Q: What does DFT (PBE) give for cubic LaPd3O4 (Pm-3n, cubic)?
A: The atomic volume is 13 A^3/atom.